WC predicts that Li2VTe2 (space group P-4m2) has a theoretical band gap of 0.00 eV.

GFN1-xTB (tight binding) predicts that Ga3PAs2 (space group P3m1) (on the lattice of In3PAs2) has a shear modulus (Hill average) of 24.05 GPa, a Young's modulus (Hill average) of 55.57 GPa, an elastic constant C11 of 60.16 GPa, an elastic constant C12 of 11.62 GPa, an elastic constant C13 of 8.76 GPa and an elastic constant C33 of 63.20 GPa.

PBE+D3(BJ) gives Mo2V2S7Te (space group P3m1) (-1% biaxial strain in the (0001) plane) a magnetic moment of 0.12 μB per atom.

GGA-PBE gives Ti8CN7 (space group Cmmm) ((001)-plane biaxial strain: +1%) a density of states within about 0.4 eV of the Fermi level of 0.411 states/eV per atom, an energy relative to the unstrained cell of 3.597 meV/atom and a mean in-plane stress, positive in tension of 6.068 GPa.